With r2SCAN, we obtain for Fe₈Ga₂Sn (space group C2/m) a ρ of 8.17 g/cm3, a decomposition energy (negative if stable) of 82 meV/atom, a cohesive energy of the solid of 4.22 eV per atom and a DOS at E_F of 0.46 per eV per atom.

With r2SCAN, we obtain for Mn₃Co₄Al (space group I4/mmm) a ρ of 7.79 g/cm3, a decomposition energy (negative if stable) of 45 meV/atom, a cohesive energy of the solid of 4.25 eV per atom and a DOS at E_F of 0.52 per eV per atom.

With r2SCAN, we obtain for La₂GdO₃ (space group P3̄m1) a ρ of 8.26 g/cm3, a decomposition energy (negative if stable) of 42 meV/atom, a cohesive energy of the solid of 6.44 eV per atom and a DOS at E_F of 0.47 per eV per atom.

Calculations on RbAlO₂ (space group Fd3̄m) with r2SCAN yield a ρ of 3.71 g/cm3 and a decomposition energy (negative if stable) of 20 meV/atom.

Calculations on CsLiZnS₂ (space group I4̄m2) with r²SCAN+rVV10 yield a ρ of 3.96 g/cm3, a decomposition energy (negative if stable) of -46 meV/atom and a cohesive energy of the solid of 3.40 eV per atom.

With r²SCAN+rVV10, we obtain for La₃ZnSn₂ (space group Pnma) a ρ of 6.53 g/cm3, a decomposition energy (negative if stable) of 33 meV/atom, a cohesive energy of the solid of 4.33 eV per atom and a DOS at E_F of 0.40 per eV per atom.

As measured, AgInSe2 (I-42d) has a density of 5.81 g/cm³ (chalcopyrite, X-ray) and a cohesive energy of 3.122 eV per atom (mass spectrometry). With r²SCAN+rVV10, we obtain for chalcopyrite AgInSe2 (space group I-42d) a ρ of 5.73 g/cm3, a decomposition energy (negative if stable) of -18 meV/atom and a cohesive energy of the solid of 3.30 eV per atom.

Calculations on Sr₃AsP (space group Pnma) with r2SCAN yield a ρ of 3.93 g/cm3, a decomposition energy (negative if stable) of -16 meV/atom and a cohesive energy of the solid of 3.65 eV per atom.